Simulation summary

compound & symmetry & case & functional & remark & result \\
\hline
MnS6F2 & C2/m & -3.6% biaxial strain in the (010) plane & r2SCAN+rVV10 & - & longest distance from Mn to its first shell of neighbours 2.129 Å; strain normal to the (010) plane 3.509 % \\
Mn3Pt5 & P2/m & +0.5% biaxial strain in the (001) plane & PBEsol & - & longest distance from Mn to its first shell of neighbours 2.772 Å; strain normal to the (001) plane -0.359 % \\
TaMnIr2 & Pmmm, no. 47 & pressure: 6 GPa & PBEsol & not the ground state & longest distance from Mn to its first shell of neighbours 2.723 Å; change in volume -2.012 % \\
Mn3P & Cmcm & -0.8% uniaxial strain along [010] & PBEsol & - & longest distance from Mn to its first shell of neighbours 2.686 Å; mean transverse strain 0.269 % \\
VMnIrRh & Pmmm & +3% biaxial strain in the (001) plane & PBEsol & doubtful & longest distance from Mn to its first shell of neighbours 2.692 Å; strain normal to the (001) plane -3.006 % \\
MnFe6Al5 & Cmmm & -1% biaxial strain in the (001) plane & PBEsol & - & longest distance from Mn to its first shell of neighbours 2.423 Å; strain normal to the (001) plane 0.987 % \\
Zr8MnNi & C2/m, no. 12 & +1.5% uniaxial deformation along [010] & r2SCAN & - & longest distance from Mn to its first shell of neighbours 2.837 Å; mean transverse strain -0.488 % \\
MnO2 & Pnnm & +0.5% biaxial strain in the (001) plane & PBEsol & - & longest distance from Mn to its first shell of neighbours 1.885 Å; strain normal to the (001) plane -0.346 % \\